Computed values

With HSE06, we obtain for hafnium-site magnesium in polar orthorhombic hafnium dioxide [Pca2_1] (charge -1, spin 1/2, about C1 symmetry, nucleus: O with 3 Hf at 2.02 to 2.21 Å, 2.6 Å from the atom with the most spin) (remark: this charge is never the stable one; the electron may be partly the host's own) an isotropic hyperfine interaction with the oxygen-17 nucleus of -12.6 MHz, a ¹⁷O anisotropic HFCC A_aniso (A∥ = A_iso + 2A_aniso) of -11.6 MHz, a nuclear quadrupole coupling constant of ¹⁷O of 1.98 MHz, a η of 0.58, a spin density integrated over the atom's Voronoi cell of 0.065 electrons and an integrated s spin density inside the atomic PAW sphere of 0.002 electrons.
Calculations on the zirconium-sulfur pair (Zr_Si–S_O) in low quartz (silicon dioxide) (charge +1, spin 1/2, about C1 symmetry, nucleus: O with 2 Si at 1.60 to 1.62 Å, 3.05 Å from the atom with the most spin, the lower in isotropic coupling's size of 2 such) with HSE06 yield an isotropic hyperfine interaction with the oxygen-17 nucleus of -2.27 MHz, a ¹⁷O anisotropic HFCC A_aniso (A∥ = A_iso + 2A_aniso) of -2.17 MHz, a nuclear quadrupole coupling constant of ¹⁷O of -5.06 MHz, a η of 0.18, a spin density integrated over the atom's Voronoi cell of 0.012 electrons and a N_p↑ − N_p↓ in the atom's PAW sphere of 0.009 electrons.
With DD-PBE0 on HSE06 geometries, we obtain for Zn on Al's site next to Zr on Al's site in alpha-Al2O3 [R-3c] (charge +1, spin 1/2, about C1 symmetry, nucleus: O with 3 Al at 1.86 to 1.94 Å and 1 Zn at 2.20 Å, 2.7 Å from the atom with the most spin) an isotropic hyperfine interaction with the oxygen-17 nucleus of -4.69 MHz, a ¹⁷O anisotropic HFCC A_aniso (A∥ = A_iso + 2A_aniso) of -4.37 MHz, a nuclear quadrupole coupling constant of ¹⁷O of 2.60 MHz and a spin density integrated over the atom's Voronoi cell of 0.022 electrons.
With r2SCAN on HSE06 geometries, we obtain for Ag on Zn's site next to S on O's site in wurtzite ZnO [P63mc] (charge 0, spin 1/2, about C3v symmetry, nucleus: O with 4 Zn at 1.96 to 1.98 Å, 5.41 Å from the atom with the most spin, mean of 3 alike) (remark: in a test radical the isotropic part was over 25% off the all-electron value) an isotropic hyperfine interaction with the oxygen-17 nucleus of -7.18 MHz and a ¹⁷O anisotropic HFCC A_aniso (A∥ = A_iso + 2A_aniso) of -3.04 MHz.